Task: estimate the r²SCAN+rVV10 result for the band of the symmetric N-H stretch of NH2 bonded to Hf (one mode per cell) at the reacting site before the step N-HfCl2(NH2)* + NH3 → N-HfCl(NH2)2* + HCl (earlier: HfCl4 binds at N-H and loses Cl as HCl, then NH3 replaces the grafted group's Cl with NH2, releasing HCl) on β-Si₃N₄(0001) with 6.0 NH₂/nm² and 6.0 NH/nm² (in-plane cell area of 1.5 nm²).
Answer: mean bond distance of the stretching bonds 1.017 Å and Cartesian IFC between the bonded atoms in the bond direction 40.2 eV/Å²